With r2SCAN, we obtain for CoZn in P4/mmm a calculated electronic band gap of 0.0 eV.
With r2SCAN+U, we obtain for orthorhombic Sr$_{3}$Ni$_{2}$O$_{5}$ in Immm a calculated E$_{g}$ (direct) of 0.90 eV.
With r2SCAN+U, we obtain for hexagonal FeGaBP$_{3}$O$_{12}$ in P6$_{3}$ a ρ$_{calc}$ of 3.43 g/cm3 and a signed distance to the hull of all other phases (positive above) of 9 meV atom⁻¹.
Calculations on trigonal LiGa$_{3}$SnP$_{4}$ in P3m1 (temperature: 300) with r2SCAN+rVV10 yield a maximum directional lattice thermal conductivity at 300 K from the Boltzmann transport equation with r2SCAN of 23.34 W/(m·K), a mean κ$_{lat}$ at 300 K with no phonon–isotope scattering (r2SCAN phonon BTE) of 18.07 W/(m·K), a four-phonon contribution to the total scattering rate of heat-carrying phonons at 300 K (BTE, r2SCAN) of 9.9 %, a κ-weighted median phonon MFP (r2SCAN, BTE, 300 K) of 127.6 nm, a r2SCAN phonon thermal conductivity in the a direction at 300 K from Boltzmann transport theory of 23.34 W/(m·K) and a κ$_{L}$ along b at 300 K (r2SCAN, phonon BTE) of 23.34 W/(m·K).
With PBEsol, we obtain for monoclinic Hf$_{3}$Ti$_{2}$TaN$_{6}$ in Cm (remark: relaxed again into space group C2/m) an ω$_{log}$ of 20.5 meV, a London magnetic penetration depth of the defect-free crystal of 38 nm, a ξ$_{0}$ (clean limit) of 28 nm, a superconducting gap variation over the Fermi surface of 37 % and an electron–phonon coupling constant times mean square phonon energy of 1183 meV².
With r2SCAN, we obtain for Li5Zn2Ni3In5O15 in C2 a net magnetization of 0.0 μB per atom.
Calculations on tetragonal Be$_{11}$CrO$_{12}$ in P4$_{2}$/mmc with r2SCAN+U yield a ρ$_{calc}$ of 3.30 g/cm3 and a signed distance to the hull of all other phases (positive above) of 28 meV atom⁻¹.
With the Bethe-Salpeter equation (on r2SCAN's bands), we obtain for BPH4 in Amm2 an E$_{b}$^BSE (lowest singlet exciton) of 1.092 eV, an energy offset ΔE of the lowest optically bright exciton from the lowest singlet state of 0.000 meV, an energy difference ΔE between the first non-dark singlet state and the lowest singlet state of 0.000 meV, a first bright exciton's total oscillator strength of 11.72 per nm³, a polarization-maximized oscillator strength of the lowest bright excitonic transition of 35.2 per nm³ and a singlet–triplet energy gap ΔE$_{ST}$ of 304.5 meV.